[HSE06 ΔSCF on r²SCAN+rVV10 geometries] hydroxylated hexagonal La2O3(0001), with 10.0 OH per nm², Xe atom (no bond to the surface) of reacted XeF2 (split into Xe (with no bond to the surface) and 2 × F (on La)), coverage 0.83 per nm² (remark: not checked against measurements; one of several forms of this termination; the surface is metastable, as it has a lower form; other products may be lower; a little less sure, as it converged slowly): xenon 3d5/2 core-electron binding energy shift (ΔCEBE) from Xe bonded to 2 F in gaseous XeF₂ = -5.19 eV